Calculated properties

Compound; Space group; Theory; Formation enthalpy [eV per atom]
Rb3Sr(PO4)2; C2/m; r2SCAN meta-GGA; -2.52
ScMgSn3; Pbcm; r2SCAN meta-GGA; -0.29
LaPrNd2O4Se3; Amm2; r2SCAN meta-GGA; -3.04
Rb2PaI5F; I4mm; r²SCAN+rVV10; -1.79
Sc2Ni2Al; C2/c; r2SCAN meta-GGA; -0.58
Li2USn3Se6; C2/m; r²SCAN+rVV10; -0.93
RbCdVBr6; C2; r²SCAN+U+rVV10; -1.23
SrCu3Sn2; C2/m; r2SCAN meta-GGA; -0.24